Simulation summary

r2SCAN+rVV10 run on a free-standing (211) film of 5 cation layers cut from antipolar orthorhombic (Pbca) HfO2, indexed on a 10.0 × 5.2 × 5.0 Å cell, at +3% biaxial strain, bare (remark: not checked against measurements; it may have no barrier to the lower form; only metastable) finished: surface stress along the cell's 7.47 Å edge (positive if tensile) = 0.50 N/m, surface stress perpendicular to the cell's 7.47 Å edge (positive if tensile) = -0.56 N/m, magnitude of the shear surface stress along the cell's 7.47 Å edge = 1.47 N/m